formula & symmetry & system & method & formation energy [eV per atom] & lab value \\
\hline
Hg0.867Ti0.133Se & F-43m & random alloy & r2SCAN+rVV10 & -0.32 & - \\
La$_2$NiPt$_{0.25}$Ti$_{0.75}$O$_6$ & P2$_1$/c, #14 & randomly mixed alloy & r2SCAN+U & -3.05 & - \\
tetragonal platinum(II) sulfide & P4$_2$/mmc, #131 & - & r²SCAN & -0.55 & formation enthalpy -83.1 kJ/mol (cooperite (B17), 298 K) \\
CdTe0.371Se0.629 & F-43m & random alloy & r2SCAN+rVV10 & -0.64 & - \\
Mo2.25V0.75Ge & Pm-3n & random alloy & r²SCAN & -0.26 & - \\
Sc0.75Y0.25VO4 & I41/amd & random alloy & r²SCAN & -3.17 & - \\
zincite (zinc oxide) & - & - & r²SCAN & -1.64 & formation enthalpy -349 kJ/mol (298 K) \\
orthorhombic RbTl$_2$CuO$_2$ & Pnnm, #58 & - & r2SCAN+rVV10 & -0.84 & - \\
monoclinic RbNpBr$_6$ & C2/m, #12 & - & r2SCAN+rVV10 & -1.50 & - \\
W$_{0.5}$Mo$_{0.5}$ & Im$\bar{3}$m, #229 & randomly mixed alloy & r²SCAN & 0.00 & - \\
Ag0.746Al0.254 & Fm-3m & random alloy & r²SCAN & -0.02 & - \\
monoclinic beryllium diphosphide & C2/c, #15 & - & r²SCAN & -0.40 & - \\
Cu$_2$Cd$_{0.25}$Mn$_{0.75}$SiS$_4$ & Pmn2$_1$, #31 & randomly mixed alloy & r²SCAN & -0.69 & - \\
Sc0.5Mn0.5Se & Fm-3m & random alloy & r²SCAN & -1.33 & - \\
Ta2.25Ru0.75N5 & Cmcm & random alloy & r²SCAN & -0.72 & - \\
Chevrel-phase YMo$_6$Se$_8$ & - & - & r²SCAN & -0.84 & - \\